First-principles data

Task: estimate the ωB97X-D3(BJ) result for the reactant complex of the gas-phase protolysis Rh(EtCp)(CO)2 + HCOOH → Rh(HCOO)(CO)2 + EtCpH (singlet; EtCpH: 1-ethylcyclopentadiene).
Answer: Rh–C separation for the bond that undergoes scission in the reaction 2.23 Å, bond order (Mayer) of the Rh–C bond broken on going from reactants to products 1.78, H–O separation for the bond that undergoes scission in the reaction 0.99 Å, bond order (Mayer) of the H–O bond broken on going from reactants to products 0.90, r(Rh–O) for the bond made in the reaction 3.40 Å and Rh-O Mayer bond order (bond formed by the reaction) 0.00

Q: What does ωB97X-D3(BJ) give for the gas-phase protolysis Rh(EtCp)(cod) + HCOOH → Rh(HCOO)(cod) + EtCpH (EtCpH: 1-ethylcyclopentadiene, cod: 1,5-cyclooctadiene)?
A: The length of the reacting Rh–C bond in the first reactant is 2.21 Å, the Mayer's bond order for the reacting rhodium-carbon bond in the first-listed reactant is 1.80, the Hirshfeld atomic charge on rhodium in reactant 1 is 0.35 e, the internuclear distance of the reacting H–O bond in the second reactant is 0.97 Å and the Mayer's bond order for the reacting hydrogen-oxygen bond in the second-listed reactant is 0.95.

Task: estimate the ωB97X-D3(BJ) result for an intermediate of the gas-phase silylation Rh(MeCp)(chd) + SiH4 → Rh(SiH3)(chd) + MeCpH (singlet, whose only reacting bonds are the old Rh-C and the new Rh-Si, off the path; MeCpH: 1-methylcyclopentadiene, chd: 1,3-cyclohexadiene).
Answer: Rh–C separation for the bond that undergoes scission in the reaction 2.22 Å, bond order (Mayer) of the Rh–C bond broken on going from reactants to products 1.80, H–Si separation for the bond that undergoes scission in the reaction 2.09 Å, bond order (Mayer) of the H–Si bond broken on going from reactants to products 0.22, r(Rh–Si) for the bond made in the reaction 2.29 Å and Rh-Si Mayer bond order (bond formed by the reaction) 0.83